Calculated properties

Task: estimate the LAK on r2SCAN geometries result for a Ga atom (bonded to 4 O; 3.25 Å from the defect) at an O vacancy holding one H (charge -1; as H on metal; the missing O was bonded to 2 In and 1 Ga; nearest metals Ga at 1.7 Å, In at 1.9 Å, Ga at 3.3 Å, Zn at 3.6 Å and In at 3.7 Å) in InGaZnO4 (amorphous, low density, 4.75 g/cm³) (remark: such values missed their lab check; a learned potential made the glass; it may ionize in a larger cell; metals trap two of the electrons, and in HSE06 such forms are almost never as stable as charge +1; the sign means little, as η is near 1).
Answer: ⁷¹Ga quadrupolar coupling constant C_Q 12.3 MHz